According to optB88-vdW on rev-vdW-DF2 geometries, an ordered monolayer of the carboxylic acid C12H24O2 (R-COOH → RCOO* + H*, R = undecyl, H* on a surface anion) on bare monoclinic HfO2(001) substrate (grafting density 3.79 molecules/nm², 1 per simulation cell) (remark: not checked against measurements; includes a rearrangement of the surface) has a reaction energy per molecule (from the uncoated surface and the gas, negative if favourable) of -3.72 eV.